GW (G0W0@r2SCAN) run on CdPb3Se4 (R-3m) finished: computed min. direct gap = 0.829 eV
DFT-HSE06 run on AuSbS2 (Pnma), at 3 GPa finished: computed min. direct gap = 1.540 eV, median ħω of optical transitions = 4.242 eV